Calculated properties

triclinic Cu$_2$ZnSnTe$_3$Se in P1 by the study of doping limits (r2SCAN, against HSE06's band edges) -> VBM-referenced Fermi energy at the hole-doping limit -0.11 eV, depth of the n-type pinning level below the bottom of the conduction band 0.14 eV, larger of the n-type and p-type doping limits 0.14 eV
hexagonal yttrium orthoaluminate in P6$_3$cm by the study of doping limits (r2SCAN, against HSE06's band edges) -> VBM-referenced Fermi energy at the hole-doping limit 1.58 eV, depth of the n-type pinning level below the bottom of the conduction band 1.09 eV
tetragonal Mg$_5$Te$_4$S in I$\bar{4}$ by the study of doping limits (r2SCAN+rVV10, against HSE06's band edges) -> VBM-referenced Fermi energy at the hole-doping limit 0.41 eV, depth of the n-type pinning level below the bottom of the conduction band -0.171 eV
MgZnSi2As4 in I-4 by the study of doping limits (r2SCAN, against HSE06's band edges) -> VBM-referenced Fermi energy at the hole-doping limit 0.18 eV, depth of the n-type pinning level below the bottom of the conduction band 0.34 eV
triclinic Lu$_4$Ti$_3$O$_{12}$ in P$\bar{1}$ by the study of doping limits (r2SCAN, against HSE06's band edges) -> VBM-referenced Fermi energy at the hole-doping limit 1.75 eV, depth of the n-type pinning level below the bottom of the conduction band 0.33 eV
orthorhombic AgZnGaS$_3$ in C222$_1$ by the study of doping limits (r2SCAN, against HSE06's band edges) -> VBM-referenced Fermi energy at the hole-doping limit 0.41 eV, depth of the n-type pinning level below the bottom of the conduction band 0.74 eV, larger of the n-type and p-type doping limits 0.74 eV
chalcopyrite NaPN$_2$ in I$\bar{4}$2d by the study of doping limits (r2SCAN+rVV10, against HSE06's band edges) -> VBM-referenced Fermi energy at the hole-doping limit 0.71 eV, depth of the n-type pinning level below the bottom of the conduction band 1.84 eV, larger of the n-type and p-type doping limits 1.84 eV
tetragonal Cu$_2$BeSiTe$_4$ in I$\bar{4}$ by the study of doping limits (r2SCAN+rVV10, against HSE06's band edges) -> VBM-referenced Fermi energy at the hole-doping limit -0.17 eV, depth of the n-type pinning level below the bottom of the conduction band 0.80 eV, lesser of the p-type doping limit above E$_V$ and the n-type doping limit below E$_C$ -0.17 eV
orthorhombic CaNb$_2$O$_4$ in Pbcm by the study of doping limits (r2SCAN, against HSE06's band edges) -> VBM-referenced Fermi energy at the hole-doping limit -1.20 eV, depth of the n-type pinning level below the bottom of the conduction band 0.36 eV
orthorhombic CuMgInTe$_3$ in C222 by the study of doping limits (r2SCAN+rVV10, against HSE06's band edges) -> VBM-referenced Fermi energy at the hole-doping limit 0.34 eV, depth of the n-type pinning level below the bottom of the conduction band 0.32 eV, lesser of the p-type doping limit above E$_V$ and the n-type doping limit below E$_C$ 0.32 eV
rhombohedral Ba$_3$Sr$_3$Sb$_2$N$_2$ in R$\bar{3}$m by the study of doping limits (r2SCAN, against HSE06's band edges) -> VBM-referenced Fermi energy at the hole-doping limit 0.48 eV, depth of the n-type pinning level below the bottom of the conduction band -0.50 eV
monoclinic In$_2$Se$_5$ in C2/m by the study of doping limits (r2SCAN+rVV10, against HSE06's band edges) -> VBM-referenced Fermi energy at the hole-doping limit 0.69 eV
orthorhombic K$_2$Mg$_3$SiP$_4$ in Ibam by the study of doping limits (r2SCAN, against HSE06's band edges) -> VBM-referenced Fermi energy at the hole-doping limit 0.24 eV, depth of the n-type pinning level below the bottom of the conduction band 0.656 eV
orthorhombic BaGa$_2$Se$_4$ in Cccm by the study of doping limits (r2SCAN+rVV10, against HSE06's band edges) -> VBM-referenced Fermi energy at the hole-doping limit 0.17 eV, depth of the n-type pinning level below the bottom of the conduction band -0.064 eV
Pb2ZrTiO6 in P4mm by the study of doping limits (r2SCAN, against HSE06's band edges) -> VBM-referenced Fermi energy at the hole-doping limit 0.95 eV, depth of the n-type pinning level below the bottom of the conduction band 0.91 eV
orthorhombic KTlS$_3$ in Cmc2$_1$ by the study of doping limits (r2SCAN+rVV10, against HSE06's band edges) -> VBM-referenced Fermi energy at the hole-doping limit -0.36 eV
wurtzite-derived magnesium germanium nitride by the study of doping limits (r2SCAN+rVV10, against HSE06's band edges) -> VBM-referenced Fermi energy at the hole-doping limit 1.13 eV, depth of the n-type pinning level below the bottom of the conduction band 0.63 eV, lesser of the p-type doping limit above E$_V$ and the n-type doping limit below E$_C$ 0.63 eV
monoclinic Mg$_3$WO$_6$ in P2$_1$/c by the study of doping limits (r2SCAN, against HSE06's band edges) -> VBM-referenced Fermi energy at the hole-doping limit 2.09 eV
tetragonal Zn$_2$TeS in I$\bar{4}$2d by the study of doping limits (r2SCAN+rVV10, against HSE06's band edges) -> VBM-referenced Fermi energy at the hole-doping limit -0.43 eV, depth of the n-type pinning level below the bottom of the conduction band 0.33 eV, lesser of the p-type doping limit above E$_V$ and the n-type doping limit below E$_C$ -0.43 eV
hexagonal silicon phosphide in P6$_3$/mmc by the study of doping limits (r2SCAN+rVV10, against HSE06's band edges) -> VBM-referenced Fermi energy at the hole-doping limit -0.85 eV, depth of the n-type pinning level below the bottom of the conduction band -1.10 eV, lesser of the p-type doping limit above E$_V$ and the n-type doping limit below E$_C$ -1.10 eV
L-SbOF in Pnma by the study of doping limits (r2SCAN+rVV10, against HSE06's band edges) -> VBM-referenced Fermi energy at the hole-doping limit 1.08 eV, depth of the n-type pinning level below the bottom of the conduction band 1.61 eV
lautite (CuAsS) by the study of doping limits (r2SCAN, against HSE06's band edges) -> VBM-referenced Fermi energy at the hole-doping limit -1.31 eV, depth of the n-type pinning level below the bottom of the conduction band -0.16 eV, lesser of the p-type doping limit above E$_V$ and the n-type doping limit below E$_C$ -1.31 eV
tetragonal In$_2$SiSe in I$\bar{4}$2d by the study of doping limits (r2SCAN+rVV10, against HSE06's band edges) -> VBM-referenced Fermi energy at the hole-doping limit 0.61 eV, depth of the n-type pinning level below the bottom of the conduction band -0.41 eV
monoclinic Zr$_3$SnO$_8$ in P2 by the study of doping limits (r2SCAN, against HSE06's band edges) -> VBM-referenced Fermi energy at the hole-doping limit 1.30 eV